Within TASK on r2SCAN geometries, Br-doped wurtzite CdS (P6₃mc) with Br on 2.78% of the S sites (5.5×10²⁰ cm⁻³) (neutral dopant repeated periodically, cell clamped at the dopant-free r2SCAN+rVV10 lattice, SO coupling ignored) (remark: not checked against measurements) is found to have a shift of the valence band maximum on doping, referenced to the host atomic cores of -0.022 eV, an unfolded weight at the valence band edge E<sub>v</sub> of 95 %, a percentage contribution of bromine to the valence band maximum (VBM) of 0.3 %, a doping-induced conduction band edge shift (aligned at the host cores) of -0.076 eV, a retained spectral weight at the conduction band minimum (CBM) of 99 % and a proportion of the CBM wavefunction residing on Br of 0.7 %.
CdTe (F-43m) with Al on 6.25% of the Cd sites (9.0×10²⁰ cm⁻³) (periodic array of neutral dopants, at the undoped r2SCAN+rVV10 lattice, no spin-orbit coupling) was studied in LAK on r2SCAN geometries (remark: not checked against measurements), where its shift of the valence band maximum on doping, referenced to the host atomic cores equals -0.109 eV, its unfolded weight at the valence band edge E<sub>v</sub> equals 94 %, its percentage contribution of aluminum to the valence band maximum (VBM) equals 0.2 %, its doping-induced conduction band edge shift (aligned at the host cores) equals -0.136 eV, its retained spectral weight at the conduction band minimum (CBM) equals 97 % and its proportion of the CBM wavefunction residing on Al equals 3.7 %.
Within HSE06 on r2SCAN+rVV10 geometries, 2H-MoTe2 (P63/mmc) with W on 4.17% of the Mo sites (5.4×10²⁰ cm⁻³) (bulk layered crystal, periodic array of neutral dopants, at the undoped r2SCAN+rVV10 lattice, no spin-orbit coupling) (remark: not checked against measurements) is found to have a shift of the valence band maximum on doping, referenced to the host atomic cores of -0.001 eV, an unfolded weight at the valence band edge E<sub>v</sub> of 100 %, a percentage contribution of tungsten to the valence band maximum (VBM) of 2.2 %, a doping-induced conduction band edge shift (aligned at the host cores) of 0.004 eV, a retained spectral weight at the conduction band minimum (CBM) of 100 % and a proportion of the CBM wavefunction residing on W of 1.8 %.
Within r2SCAN meta-GGA, rutile GeO2 (P42/mnm) with H on 1.04% of the O sites (7.5×10²⁰ cm⁻³) (periodic array of neutral dopants, at the undoped r2SCAN lattice, no spin-orbit coupling) (remark: not checked against measurements) is found to have a shift of the valence band maximum on doping, referenced to the host atomic cores of -0.030 eV, an unfolded weight at the valence band edge E<sub>v</sub> of 96 %, a percentage contribution of hydrogen to the valence band maximum (VBM) of 0.0 %, a doping-induced conduction band edge shift (aligned at the host cores) of 0.100 eV, a retained spectral weight at the conduction band minimum (CBM) of 97 % and a proportion of the CBM wavefunction residing on H of 0.8 %.
Within r2SCAN on r2SCAN+rVV10 geometries, 2H-WS<sub>2</sub> (space group P63/mmc) with Cl replacing 2.08% of the S atoms (7.7×10²⁰ cm⁻³) (bulk vdW solid, neutral dopant array, undoped-host lattice parameters from r2SCAN+rVV10, site point group 3m, SOC off) (remark: not checked against measurements; another form is close in energy, and other methods may prefer it) is found to have a shift of the valence band maximum on doping, referenced to the host atomic cores of -0.030 eV, an unfolded weight at the valence band edge E<sub>v</sub> of 99 %, a percentage contribution of chlorine to the valence band maximum (VBM) of 0.2 %, a doping-induced conduction band edge shift (aligned at the host cores) of -0.082 eV, a retained spectral weight at the conduction band minimum (CBM) of 91 % and a proportion of the CBM wavefunction residing on Cl of 1.8 %.
Within r2SCAN on r2SCAN+rVV10 geometries, 2H-WSe<sub>2</sub> (space group P63/mmc) with Sb replacing 2.08% of the Se atoms (6.7×10²⁰ cm⁻³) (bulk layered material, ordered neutral dopants, lattice constants fixed at pristine r2SCAN+rVV10 values, SOC neglected) (remark: not checked against measurements) is found to have a shift of the valence band maximum on doping, referenced to the host atomic cores of 0.060 eV, an unfolded weight at the valence band edge E<sub>v</sub> of 97 %, a percentage contribution of antimony to the valence band maximum (VBM) of 3.0 %, a doping-induced conduction band edge shift (aligned at the host cores) of 0.019 eV, a retained spectral weight at the conduction band minimum (CBM) of 98 % and a proportion of the CBM wavefunction residing on Sb of 0.5 %.
Within LAK on r2SCAN geometries, vanadium-doped SnO<sub>2</sub> (space group P42/mnm) with 4.17% of the tin substituted (1.1×10²¹ dopant atoms/cm³) (non-SOC calculation, ordered array of neutral impurities, host at its undoped r2SCAN lattice constants) (remark: not checked against measurements) is found to have a shift of the valence band maximum on doping, referenced to the host atomic cores of 0.046 eV, an unfolded weight at the valence band edge E<sub>v</sub> of 98 %, a percentage contribution of vanadium to the valence band maximum (VBM) of 0.0 %, an E<sub>v</sub>(minority spin) − E<sub>v</sub>(majority spin) of -0.013 eV, a doping-induced conduction band edge shift (aligned at the host cores) of 0.118 eV and a retained spectral weight at the conduction band minimum (CBM) of 97 %.
Within r2SCAN meta-GGA, cubic In<sub>2</sub>O<sub>3</sub> (Ia-3) doped with 1.9×10²¹ cm⁻³ Br (4.17% of the O sites) (non-SOC calculation, ordered array of neutral impurities, host at its undoped r2SCAN lattice constants) (remark: not checked against measurements) is found to have a shift of the valence band maximum on doping, referenced to the host atomic cores of -0.050 eV, an unfolded weight at the valence band edge E<sub>v</sub> of 92 %, a percentage contribution of bromine to the valence band maximum (VBM) of 2.1 %, a doping-induced conduction band edge shift (aligned at the host cores) of -0.020 eV, a retained spectral weight at the conduction band minimum (CBM) of 95 % and a proportion of the CBM wavefunction residing on Br of 1.7 %.
InAlP2 (P-4m2) with O on 6.25% of the P sites (1.4×10²¹ cm⁻³) (ordered alloy, periodic array of neutral dopants, at the undoped r2SCAN lattice, no spin-orbit coupling) was studied in TASK on r2SCAN geometries (remark: not checked against measurements), where its shift of the valence band maximum on doping, referenced to the host atomic cores equals -0.109 eV, its unfolded weight at the valence band edge E<sub>v</sub> equals 80 %, its percentage contribution of oxygen to the valence band maximum (VBM) equals 1.2 %, its E<sub>v</sub>(minority spin) − E<sub>v</sub>(majority spin) equals 0.025 eV, its doping-induced conduction band edge shift (aligned at the host cores) equals 0.161 eV and its retained spectral weight at the conduction band minimum (CBM) equals 72 %.
Within LAK on r2SCAN+rVV10 geometries, 2H-WSe2 (P63/mmc) with Zr on 4.17% of the W sites (6.7×10²⁰ cm⁻³) (bulk layered crystal, periodic array of neutral dopants, at the undoped r2SCAN+rVV10 lattice, no spin-orbit coupling) (remark: not checked against measurements) is found to have a shift of the valence band maximum on doping, referenced to the host atomic cores of 0.141 eV, an unfolded weight at the valence band edge E<sub>v</sub> of 86 %, a percentage contribution of zirconium to the valence band maximum (VBM) of 4.3 %, a doping-induced conduction band edge shift (aligned at the host cores) of 0.047 eV, a retained spectral weight at the conduction band minimum (CBM) of 96 % and a proportion of the CBM wavefunction residing on Zr of 0.5 %.
InN:Se (P6₃mc) with [Se] = 4.5×10²⁰ cm⁻³ (1.39% of N sites) (non-SOC calculation, ordered array of neutral impurities, host at its undoped r2SCAN lattice constants) was studied in LAK on r2SCAN geometries (remark: not checked against measurements), where its shift of the valence band maximum on doping, referenced to the host atomic cores equals -0.020 eV, its unfolded weight at the valence band edge E<sub>v</sub> equals 99 %, its percentage contribution of selenium to the valence band maximum (VBM) equals 0.4 %, its doping-induced conduction band edge shift (aligned at the host cores) equals -0.004 eV, its retained spectral weight at the conduction band minimum (CBM) equals 99 % and its proportion of the CBM wavefunction residing on Se equals 0.4 %.
Within TASK on r2SCAN+rVV10 geometries, 2H-MoS2 (P63/mmc) with Zr on 2% of the Mo sites (3.7×10²⁰ cm⁻³) (bulk layered crystal, periodic array of neutral dopants, at the undoped r2SCAN+rVV10 lattice, no spin-orbit coupling) (remark: not checked against measurements; its carriers just fill a band of the ordered array, and might be free in a random alloy) is found to have a shift of the valence band maximum on doping, referenced to the host atomic cores of 0.096 eV, an unfolded weight at the valence band edge E<sub>v</sub> of 85 %, a percentage contribution of zirconium to the valence band maximum (VBM) of 2.7 %, a doping-induced conduction band edge shift (aligned at the host cores) of 0.019 eV, a retained spectral weight at the conduction band minimum (CBM) of 97 % and a proportion of the CBM wavefunction residing on Zr of 0.1 %.
Within r2SCAN meta-GGA, yttrium-doped R3m InGaZnO<sub>4</sub> with a dopant concentration of 1.4×10²¹ cm⁻³ (11.1% of the gallium sites) (layered Ga/Zn ordering, periodically repeated neutral impurities, r2SCAN lattice of the pure host crystal, spin-orbit coupling not included) (remark: not checked against measurements) is found to have a shift of the valence band maximum on doping, referenced to the host atomic cores of 0.017 eV, an unfolded weight at the valence band edge E<sub>v</sub> of 97 %, a percentage contribution of yttrium to the valence band maximum (VBM) of 0.3 %, a doping-induced conduction band edge shift (aligned at the host cores) of 0.131 eV, a retained spectral weight at the conduction band minimum (CBM) of 93 % and a proportion of the CBM wavefunction residing on Y of 1.3 %.
β-Ga<sub>2</sub>O<sub>3</sub> (C2/m) with 4.17% Re occupancy of the Ga sublattice (N_Re = 1.6×10²¹ cm⁻³) (neutral dopant in a periodic supercell, site coordinated by 6 O, undoped r2SCAN lattice parameters, C<sub>s</sub> site symmetry, without SOC) was studied in r2SCAN meta-GGA (remark: not checked against measurements; dopant states pin the Fermi level, so the carrier count is an estimate), where its shift of the valence band maximum on doping, referenced to the host atomic cores equals -0.057 eV, its unfolded weight at the valence band edge E<sub>v</sub> equals 97 %, its percentage contribution of rhenium to the valence band maximum (VBM) equals 0.1 %, its E<sub>v</sub>(minority spin) − E<sub>v</sub>(majority spin) equals 0.019 eV, its doping-induced conduction band edge shift (aligned at the host cores) equals 0.075 eV and its retained spectral weight at the conduction band minimum (CBM) equals 95 %.
Within TASK on r2SCAN geometries, Zn-substituted GaAlAs<sub>2</sub> (P-4m2, 3.12% of Ga atoms replaced, dopant density 3.4×10²⁰ cm⁻³) (ordered alloy, periodically repeated neutral dopants, lattice constants fixed at the undoped r2SCAN values, no SOC) (remark: not checked against measurements) is found to have a shift of the valence band maximum on doping, referenced to the host atomic cores of 0.065 eV, an unfolded weight at the valence band edge E<sub>v</sub> of 95 %, a percentage contribution of zinc to the valence band maximum (VBM) of 1.9 %, a doping-induced conduction band edge shift (aligned at the host cores) of 0.048 eV, a retained spectral weight at the conduction band minimum (CBM) of 98 % and a proportion of the CBM wavefunction residing on Zn of 0.3 %.
Zn<sub>2</sub>SnO<sub>4</sub> (P<sub>4122</sub>) with Mo replacing 25% of the Sn atoms, i.e. 3.1×10²¹ Mo atoms per cm³ (non-SOC calculation, ordered array of neutral impurities, host at its undoped r2SCAN lattice constants) was studied in LAK on r2SCAN geometries (remark: not checked against measurements), where its shift of the valence band maximum on doping, referenced to the host atomic cores equals -0.020 eV, its unfolded weight at the valence band edge E<sub>v</sub> equals 94 %, its percentage contribution of molybdenum to the valence band maximum (VBM) equals 0.5 %, its E<sub>v</sub>(minority spin) − E<sub>v</sub>(majority spin) equals 0.028 eV, its doping-induced conduction band edge shift (aligned at the host cores) equals 0.276 eV and its retained spectral weight at the conduction band minimum (CBM) equals 63 %.